Cu5Ag (P4/mmm), (110) slab, d_slab = 3.7 Å by DFT (LDA) (remark: doubtful: it includes the strain energy of another functional's geometry) -> surface formation energy 2.11 J m-2
Al5P3Sb2 (Imm2), (100) surface, 6.1 Å film by DFT-PBEsol -> surface formation energy 0.82 J m-2
SnMoTi (I4/mmm), (110) slab, d_slab = 6.7 Å by SevenNet-0 (machine-learned potential) -> surface formation energy 1.36 J m-2
Ni3Pt (R-3m), (10-10) slab, d_slab = 4.5 Å by DFT-PBEsol -> surface formation energy 2.32 J m-2
GaZnTi (P-6m2), (11-20) slab, d_slab = 4.2 Å by HSEsol (remark: doubtful: it includes the strain energy of another functional's geometry) -> surface formation energy 1.60 J m-2
AlCdCuS3 (Cm), (010) slab, d_slab = 5.7 Å by r2SCAN+D3(BJ)-ATM (remark: doubtful: it includes the strain energy of another functional's geometry) -> surface formation energy 0.67 J m-2
Co2Mn2SiGe (P-6m2), (11-20) slab, d_slab = 7.9 Å by DFT-r2SCAN (remark: doubtful: it includes the strain energy of another functional's geometry) -> surface formation energy 1.63 J m-2
NiVGe (P21/m), (110) slab, d_slab = 11.3 Å by r2SCAN+rVV10 -> surface formation energy 2.48 J m-2
AgCaSr (I4mm), (100) slab, d_slab = 9.5 Å by DFT-HSE06 (remark: doubtful: it includes the strain energy of another functional's geometry) -> surface formation energy 0.59 J m-2
NiHf2Si2 (C2/m), (010) slab, d_slab = 5.8 Å by r2SCAN+rVV10 -> surface formation energy 2.78 J m-2
Mg5STe4 (I-4m2), (100) surface, 9.0 Å film by optB86b-vdW (remark: doubtful: it includes the strain energy of another functional's geometry) -> surface formation energy 0.48 J m-2
NiMnSrAs2 (I-4m2), (100) slab, d_slab = 4.0 Å by DFT-PBEsol -> surface formation energy 0.92 J m-2
CuY3O (Cmcm), (100) slab, d_slab = 7.1 Å by r2SCAN+D3(BJ)-ATM (remark: doubtful: it includes the strain energy of another functional's geometry) -> surface formation energy 1.35 J m-2
Ga2AgSc2 (P4/mbm), (100) slab, d_slab = 6.7 Å by DFT (LDA) (remark: doubtful: it includes the strain energy of another functional's geometry) -> surface formation energy 1.76 J m-2
Sn2InPd2RhY3 (Amm2), (010) slab, d_slab = 13.3 Å by DFT-r2SCAN -> surface formation energy 1.33 J m-2
AuLiH2 (R-3m), (11-20) slab, d_slab = 11.0 Å by sX-LDA (remark: doubtful: it includes the strain energy of another functional's geometry) -> surface formation energy 0.37 J m-2
Sn4AgAu2 (R-3m), (10-11) slab, d_slab = 7.8 Å by PET-MAD-S 1.6 (machine-learned potential) -> surface formation energy 0.55 J m-2
Si2C (P2/m), (110) slab, d_slab = 7.7 Å by MACE-MPA-0 (machine-learned potential) -> surface formation energy 1.19 J m-2
Cu2LaSrSb2 (P-3m1), (11-20) slab, d_slab = 6.6 Å by DFT-r2SCAN -> surface formation energy 0.98 J m-2
La2Rh2Pd (P4/mbm), (100) surface, 7.4 Å film by SevenNet-l3i5 (machine-learned potential) -> surface formation energy 0.86 J m-2
NiTa (P4/nmm), (001) slab, d_slab = 11.5 Å by DFT-r2SCAN -> surface formation energy 3.50 J m-2
Ni9Ti2Zr (R-3m), (0001) slab, d_slab = 12.5 Å by DFT-HSE06 (remark: doubtful: it includes the strain energy of another functional's geometry) -> surface formation energy 2.32 J m-2
CrSnAgSe3 (Cmcm), (010) slab, d_slab = 21.5 Å by PET-OMat-S (machine-learned potential) -> surface formation energy 0.16 J m-2
TiPtAu (P4/nmm), (100) surface, 10.1 Å film by PET-OMat-S (machine-learned potential) -> surface formation energy 1.98 J m-2
Nb3TiC2Ge2 (P3m1), (11-20) surface, 7.9 Å film by DFT-PBEsol -> surface formation energy 2.54 J m-2
BaSbAs (P21/m), (010) surface, 4.3 Å film by PET-MAD-S 1.6 (machine-learned potential) -> surface formation energy 0.48 J m-2
PdBaGe2 (R-3m), (11-20) slab, d_slab = 4.3 Å by DFT-PBEsol -> surface formation energy 0.85 J m-2
Co2Pt (I4/mmm), (110) surface, 5.6 Å film by BEEF-vdW (remark: doubtful: it includes the strain energy of another functional's geometry) -> surface formation energy 2.16 J m-2
FrCuAs (C2/m), (010) surface, 4.1 Å film by DFT-HSE06 (remark: doubtful: it includes the strain energy of another functional's geometry) -> surface formation energy 0.50 J m-2
Mn2SnF6 (P-31m), (11-20) surface, 5.5 Å film by DFT-HSE06 -> surface formation energy 0.23 J m-2
BiSb3Te6 (P21/m), (010) slab, d_slab = 8.5 Å by HISS (remark: doubtful: it includes the strain energy of another functional's geometry) -> surface formation energy 0.16 J m-2
Pt4MoW (P4/mmm), (110) slab, d_slab = 3.9 Å by DFT-r2SCAN -> surface formation energy 2.51 J m-2